Computed values

compound & symmetry & method & computed E$_g$ (direct) [eV] \\
\hline
GaAlAsBi & I2$_1$2$_1$2$_1$ & HSE & 0.546 \\